Q: What does rev-vdW-DF2 give for MeSH adsorbed on bare W(110) (coverage 0.88 × 10¹⁴ cm⁻², molecular state) (remark: at best metastable, as a reacted form is lower in r2SCAN+rVV10)?
A: The shortest bond from adsorbate S to surface W is 2.44 Å.